* Si₄₀O₇₀ model of amorphous SiOₓ with x = 1.75, one H2O molecule, at one cell's bottleneck, in a ring of 8 Si and 7 O atoms, centred 2.43 Å from the nearest atom of the undisturbed glass, closest contact H to O 1.85 Å, at the transition state: r2SCAN+rVV10 (remark: the glass is a bond-switching model) highest harmonic normal-mode frequency of the gas species with the glass network fixed 3860 cm⁻¹, harmonic wavenumber ν̃ of the 2nd highest guest mode in a rigid glass matrix 3740 cm⁻¹, rigid-host harmonic frequency ω of guest mode 3 (in descending order of frequency) 1620 cm⁻¹, harmonic vibrational frequency of the guest's 4th highest mode with the glass atoms frozen 430 cm⁻¹, harmonic vibrational frequency of the guest's 5th highest mode with the glass atoms frozen 350 cm⁻¹, harmonic vibrational frequency of the guest's 6th highest mode with the glass atoms frozen 300 cm⁻¹
* bare (111) face of copper, reaction Mo(NMe2)4 → Mo(NMe2)3* + NMe2* (Mo(NMe2)4 = tetrakis(dimethylamido)molybdenum), 0.88 nm² cell: rev-vdW-DF2//r2SCAN+rVV10 (remark: r2SCAN+rVV10 missed its lab check on barriers; crowded by its periodic images; the saddle may be that of another motion) surface reaction barrier starting from the adsorbed state 0.55 eV, saddle-point energy relative to the isolated reactants -0.65 eV
* gaseous TaO(NH2)3, name: triamidooxotantalum: r2SCAN-D4//ωB97X-D3(BJ) (remark: not checked against measurements; the ion is at best metastable) anion vertical electron detachment energy (VEDE) 0.75 eV
* gas-phase dissociation ZnMe(SiH3) → ZnMe + SiH3: ωB97M-V//ωB97X-D3(BJ) (remark: not checked against measurements) energy required to break the bond at T = 0 K 3.03 eV
* diamond cubic silicon (Fd3̄m, no. 227), Ni_Si, charge -1, spin 1/2, about Cs symmetry, nucleus: Si with 1 Ni at 2.23 Å and 3 Si at 2.31 to 2.40 Å, 2.23 Å from the atom with the most spin: DD-PBE0 on HSE06 geometries (remark: not the lowest state that a search found; the ground state is unsure) spin density integrated over the atom's Voronoi cell 0.004 electrons
* SrCu2Si2 (I4/mmm), r2SCAN structure: r2SCAN + spin-orbit coupling + Boltzmann transport with a constant mean free path (remark: the same calculation in r2SCAN missed its lab check) apparent carrier conc. n_Hall at 295 K (from magnitude of avg. R_H) 18.4 ×10²² cm⁻³, Hall mobility per nm of mean free path at 295 K 0.271 cm² V⁻¹ s⁻¹
* gas-phase reaction SiH3(NEt2) + HF → SiH2F(NEt2) + H2: transition-state theory on CCSD(T)//PBE0-D3(BJ) (remark: not checked against measurements; the barrier from the reactants' complex may be much higher) lg(k′/s⁻¹) at 200 °C and 100 Pa coreactant partial pressure, pseudo-first-order -9.7, lg(k′/s⁻¹) at 300 °C and 100 Pa coreactant partial pressure, pseudo-first-order -7.6, lg(k′/s⁻¹) at 400 °C and 100 Pa coreactant partial pressure, pseudo-first-order -6.1
* amorphous InGaZnO₄ (a-InGaZnO₄), O atom (bonded to 2 In and 1 Ga; 3.57 Å from the defect) at an O vacancy (charge 0; the missing O was bonded to 2 In and 1 Ga; nearest metals Ga at 1.7 Å, In at 1.9 Å, In at 2.7 Å, In at 3.5 Å and In at 3.6 Å): r²SCAN (remark: such values missed their lab check; a learned potential made the glass) nuclear quadrupole coupling constant C_Q of ¹⁷O 5.36 MHz, quadrupolar asymmetry parameter η_Q 0.28
* Y-substituted wurtzite AlN (8.33% cation-site substitution), (0001) film at +2% biaxial strain, one quasi-random Al44Y4N48 cell: r2SCAN+rVV10 mean Z* of Al normal to the c axis 2.56 e, average Born effective charge of Al along the c axis 2.73 e, mean Z* of Y normal to the c axis 3.16 e, average Born effective charge of Y along the c axis 3.42 e, mean Z* of N normal to the c axis -2.61 e, average Born effective charge of N along the c axis -2.79 e
* methylated amorphous SiO2 (a model of SiOCH), with 2.8 Si-CH3 and 1.4 OH per nm², carrying the product of O-H* + Ru(PhEt)(Et-chd) → O-Ru(PhEt)(Et-chd·H)*, reaction Ru(PhEt)(Et-chd·H)* + H2 → RuH(PhEt)* + Et-chd·H2, 1.45 nm² cell, gas at 10 Pa: transition-state theory on r2SCAN+rVV10 (remark: not checked against measurements; a higher saddle may lie on the way; a lower path may exist; an unconfirmed saddle; its electronic state is in doubt; one patch of a glass that a learned potential made; the slab may have a lower form; with estimated vibrations) log₁₀ of the net reaction rate per surface site (s⁻¹) at 150 °C, side reactions ignored -12.5, log₁₀ of the net reaction rate per surface site (s⁻¹) at 250 °C, side reactions ignored -9.5, log₁₀ of the net reaction rate per surface site (s⁻¹) at 350 °C, side reactions ignored -7.5, log₁₀ of the net reaction rate per surface site (s⁻¹) at 450 °C, side reactions ignored -6.1
* OH⁻ formation from SO(OH) by gas-phase DEA with loss of neutral SO: CCSD(T)//ωB97X-D3(BJ) (remark: not checked against measurements) thermochemical reaction threshold ΔE(0 K) 1.06 eV
* rutile TiO2 (P42/mnm), interstitial Ta: HSE06 (remark: a lower state may be missing; spin-orbit coupling matters here, and is left out; a less sure level; less sure for a partly filled d or f shell; an unsure finite-size correction; the host's gap is unsure; the guest may have taken a host atom's site; this method missed its lab check) (5+/4+) transition level above the valence band 3.12 eV, (5+/4+) transition level below the conduction band 0.29 eV
* 4H-silicon carbide (P6₃mc, no. 186), Feᵢ, net spin 2 μB at charge 0 and 1 μB at charge -1: r²SCAN (remark: such barriers missed their lab check, and real ones can be far lower) Marcus barrier for electron capture in charge state 0 0.03 eV, E_b (Marcus), hole capture, q = -1 1.73 eV
* fluorinated bixbyite Y₂O₃(111) with 3.1 F/nm², reaction Y* + 3 F* + HCl(g) → Y vacancy + YF2Cl(g) + HF(g) at a top Y atom (originally bonded to 3 O and 3 F), 1.94 nm² cell: r2SCAN+rVV10 (remark: this method missed its lab check on which materials etch) overall reaction energy per removed atom 8.74 eV
* zirconium (Zr) (P6₃/mmc, no. 194), bound vacancy–oxygen pair, O next to 5 Zr: r²SCAN (remark: not checked against measurements; a site further from the vacancy may bind it more) binding energy of interstitial oxygen to the vacancy excluding ZPE (positive for attraction) -0.01 eV, interstitial O–vacancy binding energy including zero-point energy (positive = attractive) -0.01 eV
* C₂F₆/hydroxylated α-Al₂O₃(0001), bridging OH density 15.3 nm⁻², coverage 0.73 per nm², intact: r2SCAN+rVV10 energy cost of deforming the surface to its adsorbed geometry 0.00 eV, deformation energy of the adsorbate 0.00 eV, interaction energy between the deformed adsorbate and the deformed surface -0.30 eV, change in nonlocal dispersion energy on adsorption -0.21 eV